Calculated properties

Ba2CuGe3 [Fmmm]; DFT-r2SCAN; length of lattice vector a: 8.598 Å; b-axis lattice constant: 10.01 Å; c: 14.89 Å
Ga6PAs4Sb [Pmm2], neutral Ga vacancy (site 4 of 6), pure-element reservoirs, 24-atom supercell; TPSS (remark: doubtful: it includes the strain energy of another functional's geometry); defect formation enthalpy ΔHf: 2.82 eV
CoAgCu2 [R3m]; DFT-r2SCAN; V/N: 13.0 Å³/atom
La4Ag2As4SO [Cm]; DFT-r2SCAN; CBM effective mass: 0.50 m0
CoNi2Cu3Al6 [Cmmm]; AM05; electronic DOS in a window of about ±0.4 eV centered on the Fermi energy: 0.322 states/eV per atom
CaAl2O4(010) surface [P21/m], thickness t = 7.5 Å; DFT-HSE06; average nearest-neighbor distance ⟨dNN⟩: 1.929 Å; film thickness (nucleus to nucleus): 5.746 Å; minimum nearest-neighbour distance: 1.822 Å
HfZr3Ti2Ni2 [I4mm]; DFT-PBEsol; V/N: 17.5 Å³/atom
La3RuTe [C2/m], Cl replacing Te, 1 of 6 replaced; DFT-r2SCAN (remark: doubtful: the cells may differ in a second way, such as a distortion that only some of them made, so their differences needn't come from the stated change); electronic DOS in a window of about ±0.4 eV centered on the Fermi energy: 0.706 states/eV per atom
Cd3Zn2Se4Te [R3m], neutral Zn vacancy (next to 4 Se), pure-element reservoirs, 40-atom supercell; DFT-HSE06 (remark: doubtful: it includes the strain energy of another functional's geometry); defect formation enthalpy ΔHf: 3.83 eV
Nb3Mo5 [Im-3m]; DFT-PBEsol; electronic DOS in a window of about ±0.4 eV centered on the Fermi energy: 0.554 states/eV per atom
KSrBr3 [R-3], neutral Br vacancy, 30-atom cell; DFT-r2SCAN; total spin magnetic moment of the cell: 1 μ_B; maximum site-projected spin moment: 0.059 μ_B
Li3OsO4(010) surface [C2/m], thickness t = 5.8 Å; DFT-r2SCAN (remark: not the ground state); maximum site-projected spin moment: 1.471 μ_B